Computed values

## gas-phase reaction TaI5 + H2S → TaI4(SH) + HI
transition-state theory on ωB97M-V//PBE0-D3(BJ) results
remark: not checked against measurements; the barrier from the reactants' complex may be much higher
log10 of the rate per molecule in s⁻¹ under 100 Pa of the co-reactant (200 °C): -0.9
log10 of the rate per molecule in s⁻¹ under 100 Pa of the co-reactant (300 °C): -0.3
log10 of the rate per molecule in s⁻¹ under 100 Pa of the co-reactant (400 °C): 0.1

## silylation channel of the gas-phase SiHCl₃ + SiH₂Cl₂ reaction leading to SiHCl₂SiHCl₂ + HCl
transition-state theory with Eckart tunneling on CCSD(T)//ωB97X-D3(BJ) results
remark: not checked against measurements
log10 of the rate constant in cm³ molecule⁻¹ s⁻¹ (100 °C, high-pressure limit): -52.5
log10 of the rate constant in cm³ molecule⁻¹ s⁻¹ (200 °C, high-pressure limit): -44.4
log10 of the rate constant in cm³ molecule⁻¹ s⁻¹ (300 °C, high-pressure limit): -39.2
log10 of the rate constant in cm³ molecule⁻¹ s⁻¹ (400 °C, high-pressure limit): -35.4

## InGaZnO₄ with an amorphous structure, O atom (of a hydroxyl; neighbours Zn at 2.00 Å (which has 4 O), Zn at 2.15 Å (4 O), In at 2.18 Å (6 O); H at 0.979 Å; 0.98 Å from the defect) at interstitial H (charge +1; as a hydroxyl; nearest metals Zn at 2.5 Å, Zn at 2.5 Å, In at 2.6 Å, Zn at 2.7 Å and Ga at 3.1 Å), 1 eV broadening, energy scale calibrated to ZnO's measured peak
LAK with a full core hole on r2SCAN geometries results
remark: such values missed their lab check; a learned potential made the glass; includes a lasting rearrangement of the glass
onset of the O K-edge absorption (where the cross-section reaches 0.25 Mb): 533.78 eV
centroid of the O K-edge absorption (over 528 to 548 eV): 539.34 eV
peak energy of the O K-edge absorption (1st of 2 peaks): 536.7 eV
peak energy of the O K-edge absorption (2nd of 2 peaks): 538.3 eV

## amorphous 5:1:6 indium-gallium-zinc oxide, O atom (neighbours Zn at 1.92 Å (which has 4 O), Zn at 1.99 Å (4 O), Zn at 2.13 Å (5 O), In at 2.18 Å (6 O)), defect-free, quenched sample 2
r2SCAN ΔSCF results
remark: not checked against measurements; a learned potential made the glass
core-level O 1s binding-energy shift (relative to its element's mean in the defect-free film): 0.09 eV

## β-Ga₂O₃ (No. 12), gallium vacancy (V_Ga), charge +2, spin 3/2, on the Ga site with 4 O at a mean 1.84 Å, about C1 symmetry, nucleus: O with 2 Ga at 1.98 to 2.00 Å, with the most spin
r2SCAN on HSE06 geometries results
remark: a lower, rearranged state exists; the state is in doubt; the ground state is unsure
quadrupole coupling eQVzz/h of ¹⁷O: -14.4 MHz
net spin on the atom (in its Voronoi cell): 0.921 electrons

## Si0.5Ge0.5(100), with OH on each dimer's Si and H on its Ge, on alternate sides of the row, etch step (*Ge)(*GeH)(*Si)Si(OH) + HF(g) + HF(g) → (*Ge)(*Si)SiF(OH) + *GeH2 + HF(g) (HF breaking the Si-Ge dimer bond, with a second HF as the proton's relay), at the Si that starts bonded to O at 1.66, Si at 2.36, Ge at 2.40 and Ge at 2.46 Å, whose 2.46 Å bond breaks, 1.22 nm² cell
transition-state theory on HSE06-D3(BJ)//r2SCAN+rVV10 with a ωB97M-V cluster correction results
remark: r2SCAN+rVV10 missed its lab check on barriers; one random arrangement of the alloy
log10 of the rate constant of crossing the barrier in s⁻¹ (from the adsorbed state, 25 °C): -12.3
log10 of the rate constant of crossing the barrier in s⁻¹ (from the adsorbed state, 250 °C): -1.7
log10 of the rate constant of crossing the barrier in s⁻¹ (from the adsorbed state, 600 °C): 3.9

## Al3Sc (Pm-3m), Cu on Sc's site at the superlattice intrinsic stacking fault on (111), with a shift of 1/3[-1-12]
DFT-r2SCAN results
remark: not checked against measurements; a lower structure may be missing
segregation energy (on the site nearest the fault plane, negative if bound): -0.445 eV
change in the fault energy per 1% of sites (estimated for a dilute random solution): -7.9 mJ/m²

## the gas-phase dissociative electron attachment e⁻ + ZnMe2(OMe2) → ZnMe(OMe2) + CH3⁻
PBE0-D3(BJ)//ωB97X-D3(BJ) results
remark: not checked against measurements
thermochemical threshold energy at 0 K: 3.16 eV

## (101) surface of α-cristobalite SiO₂ with 4.9 Q³ silanols/nm², band of the bend of CH bonded to two C and Hf (the 4th highest in wavenumber of 5 such; 6 modes per cell) at the reacting site after the step O-H* + Hf(MeCp)2Me(OMe) → O-Hf(MeCp)2(OMe)* + CH4, 1.6 nm² cell
DFT-PBEsol results
remark: not checked against measurements; the product may have lower forms
infrared intensity (per cell, field normal to the surface): 53 km/mol

## the reaction Ir(cod)Cp(g) + 5/4 CH3CH2OH(g) → Ir(s) + 13/8 cod(g) + 5/4 CH3CHO(g), cod: 1,5-cyclooctadiene
ωB97M(2) with measured sublimation enthalpies results
remark: the same calculation in ωB97M-V missed its lab check
reaction enthalpy at 298 K: 1.17 eV

## the gas-phase dissociative ionization e⁻ + NCl2Br → NCl2 + Br⁺ + 2 e⁻
CCSD(T)//ωB97X-D3(BJ) results
remark: not checked against measurements
thermochemical threshold energy at 0 K: 12.72 eV

## rocksalt-structured GaN with 4.17% of its cation sites taken by Mg and 4.17% by Si, stress-free, one quasi-random Ga44Mg2Si2N48 cell
r2SCAN+rVV10 results
remark: not checked against measurements
lattice constant a: 4.202 Å

## rupture by HF in an aqueous medium of the silicon-silicon bond in the Si(GeH₃)₂(OH)-SiH₃ cluster used to model SiGe, 3 further explicit waters, etchant at 1 mol/L, associative path
r2SCAN-D4/SMD//B3LYP-D4 results
remark: this method missed its lab check
Gibbs energy barrier at 25 °C (largest rise from the reactants or any minimum reached first): 97.3 kJ/mol
log10 of the Eyring rate per bond in s⁻¹ (25 °C, 1 mol/L of etchant): -4.3

## gas-phase DEA pathway of TiF₄(C₂H₄) with TiF₄⁻ as the ionic fragment and C₂H₄ as the neutral fragment
PBE0-D3(BJ)//ωB97X-D3(BJ) results
remark: not checked against measurements
thermochemical threshold energy at 0 K: -1.43 eV

## polar orthorhombic (Pca2_1) HfO₂, Al on 12.5% of cation sites, Ce on 6.25% of cation sites, compensating O vacancies on 3.12% of O sites, stress-free, one quasi-random Hf26Al4Ce2O62 cell, single domain, axis 1 the long one and 3 along the polarization as counted from fluorite
r2SCAN+rVV10 results
clamped-ion piezoelectric constant e33: 0.50 C/m²
internal-strain part of the piezoelectric constant e33: -2.91 C/m²
clamped-ion elastic constant C33: 436 GPa

## reaction HCO* → CO* + H* on Ru/Si-terminated CsCl-type RuSi(110)
harmonic transition-state theory on RPBE//rev-vdW-DF2 results
remark: the saddle is mainly another motion than the bond's breaking
log10 of the forward rate constant in s⁻¹ (200 °C): 11.7
log10 of the forward rate constant in s⁻¹ (300 °C): 12.1
log10 of the forward rate constant in s⁻¹ (400 °C): 12.4
log10 of the backward rate constant in s⁻¹ (300 °C, per site at unit coverages): 0.6